At the DFT (PBEsol) level, a neutral Vac$_{\mathrm{Sc}}$ center in NbSc$_2$Ba$_3$O$_9$ (P$\bar{3}$m1) (30-atom supercell, referenced to the pure elements) shows an energy of formation of 14.44 eV.
At the GAM level, ScCa$_3$NSb$_2$ (Immm) shows a theoretical E$_{gap}$ of 0.00 eV.